Q: What does LDA give for HgPtCl6 (space group C2/m, #12)?
A: The average electron effective mass is 0.94 m₀.

Task: estimate the HSE06 result for TaMoRu3Pt3 (space group P-6m2, #187) (remark: doubtful: it includes the strain energy of another functional's geometry).
Answer: ΔH_f -0.42 eV per atom

Task: estimate the DD-r2SCANH result for BaLuO2Cl (space group P4mm, #99).
Answer: calculated E_gap 5.95 eV

Q: What does MACE-MPA-0 (machine-learned potential) give for Hf3PbC (space group Cmcm, #63)?
A: The bulk modulus K is 141 GPa.

Task: estimate the HSE06 result for In5AlP4As2 (space group P3m1, #156) (constrained to the Ga5AlP4As2 lattice).
Answer: calculated direct band gap 0.991 eV

Task: estimate the MACE-MPA-0 (machine-learned potential) result for Nb2Ti2GeSi (space group P4mm, #99).
Answer: polycrystalline shear modulus in the Voigt-Reuss-Hill approximation 65.42 GPa, Young's modulus E in the Hill approximation 171.7 GPa, stiffness matrix element C11 193.3 GPa, stiffness matrix element C12 162.6 GPa, stiffness matrix element C13 96.25 GPa and stiffness matrix element C33 278.4 GPa

Task: estimate the HSE06+D3 result for O1-NiO2 (space group P-3m1) (+3% shear strain between [11-20] and [0001]).
Answer: calculated E_gap 2.65 eV

Task: estimate the r2SCAN+D3(BJ)-ATM result for Ga2O3 (space group Pbcn, #60) (+1% (100) biaxial strain).
Answer: calculated E_gap 3.14 eV
In experiments on unstrained Ga2O3 (C2/m), the band gap is 4.8 eV.

Q: What does PBEsol give for K3Cl2Br (space group P-3m1)?
A: The average volume per atom is 31.6 Å^3/atom.

Task: estimate the r2SCAN result for Ta4N3 (space group I4/mmm, #139) (+2.4% uniaxial deformation along [001], cell otherwise fixed).
Answer: average nearest-neighbor distance 2.194 angstrom, minimum first-shell distance around Ta 2.190 angstrom and maximum first-shell Ta–neighbour separation r_max 2.365 angstrom

Task: estimate the HISS result for Zr2SSeTe2 (space group R3m, #160).
Answer: calculated direct band gap 1.502 eV

Task: estimate the r2SCAN+rVV10+SOC result for Hf3Cu2Ag (space group Cmm2, #35).
Answer: electronic density of states near the Fermi level (within about 0.4 eV) 0.502 states/eV per atom